Computed values

Nb₂Bi₂TeSe₇ (Pm) was studied in PBE+D3(BJ), where its average nearest-neighbor distance for tellurium atoms equals 2.930 angstrom and its average nearest-neighbor distance for selenium atoms equals 2.596 angstrom.